wurtzite beryllia, Be vacancy, q = -2, w/o free-carrier scattering, directional avg.
functional: r2SCAN + T-matrix and Boltzmann transport
remark: this method missed its lab check on dopants that give free carriers; the defect's scattering is probably a little low; a lower structure may have been missed; this charge state may not be the stable one
phononic thermal conductivity at 300 K with 1 × 10¹⁷ defects per cubic centimeter: 353 W/mK
phonon thermal conductivity at 300 K and a defect density of 1 × 10¹⁸ cm⁻³: 349 W/mK
lattice thermal conductivity at 300 K for a defect concentration of 1 × 10¹⁹ cm⁻³: 312 W/mK
lattice contribution to the thermal conductivity at 300 K with 1 × 10²⁰ defects per cm³: 178 W/mK
lattice thermal conductivity at 300 K for a defect concentration of 1 × 10²¹ cm⁻³: 64.5 W/mK

aqueous-phase reaction between HF and Si(OH)3(OP(O)(OH)2) producing P(O)F(OH)2 and Si(OH)4, undissociated species, c = 1 mol/L, pure H2O as implicit solvent only
functional: DLPNO-CCSD(T)/CBS//B3LYP-D4 plus ωB97M-V/SMD solvation
remark: checked against only a few measurements; the continuum hydrates HF too weakly
Gibbs free energy change for the reaction at 25 °C: -13.4 kJ/mol

a free-standing (001) film of 6 cation layers cut from polar orthorhombic (Pca21) ZrO2, polar axis c, in-plane lattice relaxed, with areas as cut, with 1 × (OH⁻ added on the positive face and H⁺ added on the negative face) per 27 Å² cell
functional: one-shot HSE06 on r2SCAN+rVV10 orbitals and geometries
remark: not checked against measurements; sensitive to the arrangement of H; the k-mesh can miss a band edge
IP of the P+ surface: 7.19 eV
VBM depth below the vacuum level of the negative polar face: 7.18 eV
electron affinity (positive polarization face): 2.26 eV
electron affinity (negative polarization face): 2.25 eV
computed bandgap (counting any surface states): 4.93 eV

free-standing SnO2(101) thin film (rutile, P42/mnm, 6 cation layers), after adsorption of 3 HF per 27 Å² on each of the two surfaces
functional: LDA on r2SCAN+rVV10 geometries
remark: not checked against measurements
surface energy γ (mean of both faces, relative to the crystal and free HF at 0 K): -1.35 J m⁻²
total energy referenced to the bulk P42/mnm rutile phase and isolated HF molecules (T = 0 K): -382.0 meV per cation
ΔE_ads per HF vs. the bare slab (exothermic if negative): -1.782 eV

bixbyite In2O3 (space group Ia-3), vacancy of In, on the In site with 6 O neighbours at a mean 2.19 Å, net spin 1 μB at charge 0 and 0 μB at charge -1
functional: HISS
remark: one charge is never the lowest (negative U)
total mass-weighted distortion ΔQ (0/-1): 3.45 amu^½ Å
largest atomic displacement between the 0 and -1 charge states: 0.13 Å

Si(CH3)2* → SiCH3* + CH3* on Ru(0001)
functional: RPBE//rev-vdW-DF2
remark: not checked against measurements
ΔE_rxn (species adsorbed separately): -0.41 eV

polar orthorhombic (Pca21) Hf0.5Zr0.5O2 with Mg on 3.12% of the cation sites and W on 3.12% of the cation sites, stress-free, one quasi-random Hf15Zr15MgWO64 cell
functional: DFT (PBEsol)
remark: not checked against measurements
orientationally averaged ε∞: 5.37

bare W(110) surface, reaction Hf(NMe2)4 → C8H23HfN4* + H* (by C-H scission; Hf(NMe2)4 = tetrakis(dimethylamido)hafnium) at a full inhibitor layer of hexanethiol (bound by HexSH → C6H13S* + ½ H2; 6.1 per nm²), 1.48 nm² supercell, gas pressure 10 Pa
functional: transition-state theory on r2SCAN+rVV10
remark: not checked against measurements; from a constrained structure, not a true saddle; the inhibitors move aside, over an unknown barrier; with estimated vibrations
Arrhenius activation energy of the reaction from the adsorbed state at 250 °C: 9.98 eV
base-10 logarithm of the Arrhenius A factor for reaction from the adsorbed precursor state in s⁻¹ at 250 °C: 8.5
log10 of the forward rate constant from the adsorbed state (s⁻¹) at 250 °C: -87.6
log10 of the reaction probability at 250 °C: -103.6